Calculated properties

| crystal | space group | system | method | remark | result | experimental value |
|---|---|---|---|---|---|---|
| HfVGe | P4/nmm | - | PET-OMAD-S (machine-learned potential) | - | cell volume per atom 16.1 A^3/atom | - |
| ZnO | Pbca | (100) surface, 8.2 Å film | HSEsol | - | E_vac − E_CBM 3.70 eV | ZnO (P63mc): electron affinity 4.35 eV (approximate) |
| PbCd2STe2 | P3m1 | (11-20) surface, 9.3 Å film | HSE06 hybrid DFT | - | calculated Eg (direct) 2.471 eV | - |
| tetragonal perovskite SrHfO3 | - | point defect Ti(Sr), substituted fraction x = 1/8 | SCAN+rVV10 | doubtful: it includes the strain energy of another functional's geometry | ΔE_sub 3.95 eV | - |